Simulation summary

Mg2AgCl5 [Cmcm] by PBE0-1/3 -> calculated energy band gap 6.05 eV
Ba4Zn2PNAs2 [Pm] by DFT-HSE06 -> calculated energy band gap 1.19 eV
Ti2PtAl3 [P63/mmc], (0001) biaxial strain, ε = +1% by MS-B86bl -> calculated energy band gap 0.00 eV
Cs2RbKCd4P4 [C2/m], (010) biaxial strain, ε = -2% by MS0 -> calculated energy band gap 0.68 eV